First-principles data

crystal	case	method	remark	result
supported Al_6 cluster on bare GaN(10-10)	lowest-lying isomer found, unreacted with the support	PBEsol	the same calculation in r2SCAN+rVV10 missed its lab check; a larger cell may hold a lower, longer shape; the flat form isn't level	binding energy per atom against isolated adatoms (positive if bound) 0.78 eV; energy to detach one atom as an isolated adatom 0.95 eV; energy per atom relative to the bulk metal 0.07 eV; binding energy per atom against free atoms (positive if bound) 3.74 eV; energy to split into adsorbed clusters of 4 and 2 atoms 1.15 eV; energy to split into adsorbed clusters of 3 and 3 atoms 1.56 eV
Bi_6 cluster on Ru(0001) with a 1/4 ML (2×2) O overlayer in hcp hollow sites	lowest-lying isomer found, unreacted with the support	r2SCAN+rVV10	this method missed its lab check; a larger cell may hold a lower, longer shape; the slab's magnetism may be an artefact	binding energy per atom against isolated adatoms (positive if bound) -0.48 eV; energy to detach one atom as an isolated adatom -1.68 eV; binding energy per atom against free atoms (positive if bound) 3.25 eV; energy to split into adsorbed clusters of 4 and 2 atoms -1.87 eV; energy to split into adsorbed clusters of 3 and 3 atoms -2.68 eV